DFT results

compound, case, functional, isotropic hyperfine parameter A_iso of ¹⁴N [MHz], dipolar hyperfine coupling T of ¹⁴N (A∥ = A_iso + 2T) [MHz], e²Qq/h (¹⁴N) [MHz], N↑ − N↓ in the atom's Voronoi cell [electrons]
β-silicon nitride, "nearest-neighbor Ge_Si–V_N pair, charge 0, spin 1/2, on the N site with 3 Si at a mean 1.73 Å, about Cs symmetry, nucleus: N with 3 Si at 1.72 to 1.73 Å, 1.72 Å from the atom with the most spin, mean of 2 alike", PBEsol on HSE06 geometries, 12.1, 2.08, -2.13, 0.043